Simulation summary

1. theta-Al2O3, Be hopping between interstitial positions, path: the lowest for long-range travel along one line, charge +2: DFT (r2SCAN) (remark: a rival form or path lies close; it may have changed its form; not checked against measurements) migration barrier Em (ε_biaxial = -2%, (001) plane) 0.458 eV